{"compound": "Bi at the Σ19 (116)[1-10] symmetric tilt grain boundary in bcc Mo", "system": "Γ = 1/0.61 atoms/nm²", "method": "RPBE", "remark": "the same calculation in r2SCAN missed its lab check", "segregation energy from a substitutional site in bulk Mo (negative if bound) (most stable site) [eV]": -2.02}
{"compound": "antipolar orthorhombic Pbca HfO2 with a tin cation fraction of 6.25%", "system": "on a (111) polar-phase template at -2% epitaxial strain, in its own energetically favored orientation, one Hf30Sn2O64 quasirandom configuration", "method": "LDA", "remark": "not checked against measurements", "shortest edge of the pseudocubic cell [Å]": 4.920, "middle edge of the pseudocubic cell [Å]": 4.969, "longest edge of the pseudocubic cell [Å]": 5.140}
{"compound": "the aqueous cleavage of the Si-O bond of Si(OSiH3)(OH)2-OSiH3 (a cluster model of SiO2) by H3PO4", "system": "6 further explicit waters, etchant at 1 mol/L, an alternative to the lowest path found, associative path", "method": "r2SCAN-D4/SMD//B3LYP-D4", "remark": "this method missed its lab check", "Gibbs energy barrier at 25 °C (largest rise from the reactants or any minimum reached first) [kJ/mol]": 62.5}
{"compound": "thermal ALD of Co on Co(0001) from Co(iPr-amd)2, then NH3", "system": "doses: 10 Pa for 2 s then 100 Pa for 10 s, with 5 s purges, iPr-amd: N,N'-diisopropylacetamidinate", "method": "a mean-field microkinetic model on optB88-vdW//rev-vdW-DF2 (worse than guessing on published processes)", "remark": "this model missed its lab check; the precursor already loosens a ligand as it lands; the model has no sink for the precursor's carbon, so any that stays limits growth; saturation is unsure, as dense layers rebuild the surface; no growth of Co, with solid C favoured; that may be false, as this functional puts deposition too far uphill", "net Co growth per cycle (100 °C) [atoms/nm²]": 0.00, "net Co growth per cycle (200 °C) [atoms/nm²]": 0.0095}
{"compound": "ZrC", "space_group": "Fm-3m", "system": "Ag substitutional on Zr (Ag_Zr), chemical potentials bounded by the elemental phases or spontaneous vacancy formation, competing compounds not considered", "method": "RPBE on r2SCAN geometries", "remark": "not checked against measurements", "solution energy (Zr-rich, Ag from bulk Ag) [eV]": 6.17, "solution energy (C-rich, Ag from bulk Ag) [eV]": 5.29}
{"compound": "product complex of the gas-phase oxygen transfer IrCl(CO)2 + N2O → IrOCl(CO)2 + N2", "system": "S = 0", "method": "PBE0-D3(BJ)//ωB97X-D3(BJ)", "remark": "not checked against measurements; strong spin-orbit coupling is left out", "enthalpy at 298 K relative to the separated reactants [kJ/mol]": -34.9}
{"compound": "N2_i molecule in a-In-Ga-Zn-O at an In:Ga:Zn atomic ratio of 1:1:2", "system": "mean across sites adjacent to voids", "method": "r2SCAN + transition-state theory", "remark": "a learned potential made the glass; not checked against measurements; a lower hop is often missed; one hop doesn't show how mobile it is", "log10 of the lowest-barrier hop's rate per second (charge 0, N2 moves to another place, at 100 °C)": -12.6, "log10 of the lowest-barrier hop's rate per second (charge 0, N2 moves to another place, at 250 °C)": -5.3, "log10 of the lowest-barrier hop's rate per second (charge 0, N2 moves to another place, at 400 °C)": -1.3}
{"compound": "amorphous oxide with a metal composition of In:Ga:Zn = 3:1:1", "system": "O atom (bonded to 3 In and 1 Zn; 3.88 Å from the defect) at an O vacancy (charge +2; the missing O was bonded to 4 In; nearest metals In at 2.2 Å, In at 2.4 Å, In at 2.5 Å, In at 2.8 Å and Zn at 3.3 Å)", "method": "r2SCAN", "remark": "not checked against measurements; a learned potential made the glass; includes a lasting rearrangement of the glass; without the cell's charged background, about 0.2 eV higher per unit of positive charge; with the core hole its sign may differ", "initial-state O 1s binding-energy shift (relative to its element's mean in the defect-free film) [eV]": 0.17, "initial-state O 1s binding-energy shift (relative to the same atom without the defect) [eV]": 0.22}
{"compound": "transition state for diffusion of H into the Al-terminated γ-TiAl(110) surface", "system": "indices of the four-atom cell, the most weakly bound atom of an adsorbed layer of 10.2 H atoms/nm² (7 per cell), with the others left on the surface, between its most stable site on the surface and that up to 2.15 Å deep", "method": "rev-vdW-DF2", "largest displacement of a host atom (in the cell, from all its H atoms together) [Å]": 0.25, "strain energy of the host lattice (in the cell, from all its H atoms together) [eV]": 0.35}
{"compound": "β-Ga2O3", "system": "complex of a Ca substitutional on Ga and a Si substitutional on Ga (Ca_Ga–Si_Ga), charge +1, spin 1/2, on the Ga site with 4 O at a mean 1.84 Å and the Ga site with 6 O at a mean 2.00 Å, about C1 symmetry, nucleus: Si with 4 O at 1.62 to 1.66 Å, part of the defect, 4.82 Å from the atom with the most spin", "method": "r2SCAN on HSE06 geometries", "remark": "the isotropic part lacks core polarization", "isotropic ²⁹Si hyperfine coupling a [MHz]": 0.10, "axial ²⁹Si hyperfine coupling b (A∥ = a + 2b) [MHz]": -0.11}
{"compound": "rutile SnO2", "space_group": "P42/mnm", "system": "interstitial Mg, charge +2, no free-carrier scattering, 1e20 defects/cm³", "method": "HSE06 (partly with r2SCAN force constants) + T-matrix and Boltzmann transport", "remark": "the same calculation in r2SCAN missed its lab check on dopants that give free carriers; the defect's scattering is probably a little low", "mean phonon-defect scattering rate (1.5 THz) [ns⁻¹]": 2.3, "mean phonon-defect scattering rate (2 THz) [ns⁻¹]": 9.0, "mean phonon-defect scattering rate (3 THz) [ns⁻¹]": 86, "mean phonon-defect scattering rate (4 THz) [ns⁻¹]": 96, "mean phonon-defect scattering rate (6 THz) [ns⁻¹]": 110, "mean phonon-defect scattering rate (8 THz) [ns⁻¹]": 120}
{"compound": "ZnO (P63mc) at a doping level of 1.2×10²¹ cm⁻³ (2.78% substitution of Zn by V)", "system": "periodic charge-neutral doping, pristine r2SCAN lattice constants, SOC not included", "method": "HSE06 on r2SCAN geometries", "remark": "not checked against measurements; one dopant per cell can't show mixed charge states", "number of free electrons per dopant": 1}
{"compound": "outward migration of oxygen at the Al/Ni-terminated (110) surface of NiAl", "system": "most weakly bound atom of a 5.7 atoms/nm² O adlayer (4 per cell), the rest remaining adsorbed, from its most stable site at a depth of 2.15–4.3 Å to its most stable subsurface site within 2.15 Å of the surface", "method": "RPBE on rescaled rev-vdW-DF2 geometries", "remark": "not checked against measurements; not the effective barrier, as the route passes a lower minimum that would trap the atom", "energy of the saddle point relative to the starting site (without zero-point energy) [eV]": 0.25}
{"compound": "a-Si:H (10% H, H12Si108 cell)", "system": "reaction Si-H + HBr → Si-Br + H2 of one molecule with one Si-H bond, one 1.5 Å bond picked to give a low product, attacked Si with 1 H + 3 Si and leaving H with 1 Si", "method": "r2SCAN+rVV10", "remark": "a learned potential made the glass; some cells of the glass have a lower form", "zero-point correction to the energy of the molecule beside the bond before it reacts (relative to the free gas and the empty glass) [eV]": 0.04, "zero-point correction to the transition-state energy (relative to the free gas and the empty glass) [eV]": 0.00, "zero-point correction to the reaction energy (from the free gas and the empty glass, with the by-product removed to the gas) [eV]": -0.07}
{"compound": "chd* → cyclo[CH2CHCHCHCHCH]* + H* on the (0001) facet of Ru precovered with 5.9 CH3 per square nanometre", "system": "1.02 nm² cell, chd: 1,3-cyclohexadiene", "method": "r2SCAN+rVV10//rev-vdW-DF2", "remark": "the same calculation in rev-vdW-DF2 missed its lab check on clean surfaces' barriers; any barrier to entering the layer is left out", "energy of the transition state relative to the gas-phase reactant [eV]": -1.24}
{"compound": "ZrS2-supported ZrSSe layer (Se-Zr-S bottom to top) in the registry halfway between AbC AbC and AbC BcA", "system": "stacking sequence read from the bottom up, capital letters denote anions, lattice-matched by strain", "method": "HSE06-D3(BJ) on r2SCAN+rVV10 geometries", "remark": "not checked against measurements; sensitive to the layer spacing, which this method didn't relax", "energy relative to AbC AbC stacking [meV per unit cell]": 39.85}
{"compound": "Si(111), with one OH on each top Si atom", "system": "ordered monolayer of the silanetriol C18H40O3Si (O-H* + R-Si(OH)3 → O-Si(OH)2R* + H2O, R = octadecyl), packing density 3.91 molecules/nm², 2 per supercell", "method": "rev-vdW-DF2", "remark": "the silanes aren't cross-linked", "number of gauche bonds in the tails [per cell]": 0, "mean number of bonds to the surface [per molecule]": 1, "mean bond length from the molecule's Si to the surface's O [Å]": 1.65}
{"compound": "F on O's site in amorphous In-Zn oxide (In:Zn = 2:1)", "system": "charge +1, as a fluoride ion, with F bonded to In at 2.19 Å, In at 2.28 Å, In at 2.37 Å", "method": "r2SCAN", "remark": "a learned potential made the glass", "highest harmonic wavenumber of the defect's atoms, with the host held [cm-1]": 369, "Bader charge of that F [e]": -0.81}
{"compound": "otherwise unpassivated InN(11-20) surface", "system": "reaction H2O(g) + H* → OH* + H2(g) (exchange with a surface group; the molecule's H atom bonds to the surface group's H atom, and the rest of the molecule stays on the surface) at a surface In atom, 1.40 nm² supercell", "method": "RPBE//r2SCAN+rVV10", "remark": "not checked against measurements", "adsorption energy before reaction (negative if bound) [eV]": -0.92, "reaction energy (from the separated reactants to the separated products) [eV]": 0.31, "reaction energy (from the separated reactants to the adsorbed products, before desorption) [eV]": 0.39, "desorption energy of the gaseous product [eV]": -0.08}
{"compound": "4H-SiC(0001), with one OH on each top Si atom", "system": "ordered monolayer of the aminosilane C10H16F9NSi (O-H* + R-SiMe2(NMe2) → O-SiMe2R* + HNMe2, R = 1H,1H,2H,2H-perfluorohexyl), 2.04 molecules per nm², 1 per cell", "method": "rev-vdW-DF2", "remark": "this kind of calculation missed its lab check; on the hexagonally stacked one of this polytype's two terraces", "monolayer thickness (from the uncoated surface's top atom to the molecules', not counting H) [Å]": 7.9}
{"compound": "adsorbate-free Si0.5Ge0.5(100)-p(2×2) (buckled dimers)", "system": "etch step (*Ge)(*GeF)(*Si)SiF → the surface without it + SiF2(g) (SiF2 leaving, with its neighbour's F; once the site has reacted with 1 F2), cell area 1.22 nm²", "method": "r2SCAN+rVV10", "remark": "its k-points omit Γ, so the gap may be too wide; one random arrangement of the alloy", "highest occupied level of the slab (before the step, relative to vacuum) [eV]": -5.73, "lowest unoccupied level of the slab (before the step, relative to vacuum) [eV]": -5.07}
{"compound": "B2H6 adsorbed on the clean β-Si3N4(0001) surface", "system": "coverage 0.67 per nm², reacted: split into B2H5 (on N and Si) and H (on Si), 2 B-H bonds opened", "method": "ωB97M-V//r2SCAN+rVV10", "remark": "not checked against measurements; the surface is metastable, as it has a lower form; other products may be lower", "reactive adsorption energy from the gas (negative if exothermic) [eV]": -4.18}
{"compound": "monoclinic HfO2(-111) with hydroxyl coverages of 2.3 OH/nm² (terminal) and 2.3 OH/nm² (bridging)", "system": "reaction O-SiH2(NHtBu)* + H2O → O-SiH2(OH)* + tBuNH2 (co-reactant's ligand exchange; following O-H* + SiH2(NHtBu)2 → O-SiH2(NHtBu)* + tBuNH2; the grafted Si is bonded to two O of the surface), 1.31 nm² supercell", "method": "ωB97M-V//r2SCAN+rVV10", "remark": "r2SCAN+rVV10 missed its lab check on barriers; a higher saddle may lie on the way; the barrier may be largely the molecule's release from another site", "activation barrier (from the adsorbed state) [eV]": 2.10, "transition-state energy (relative to the separated reactants) [eV]": 0.73}
{"compound": "gaseous Ru(PF3)4", "method": "ωB97X-D3(BJ)", "dipole moment [D]": 1.68}